Calculated properties

- lead monotelluride, two-dimensional (2D) nanosheet: GFN1-xTB (tight binding) average in-plane Young's modulus Y_2D 66.76 N/m
- HfNBr, sheet: DFT (LDA) average in-plane Young's modulus Y_2D 147.5 N/m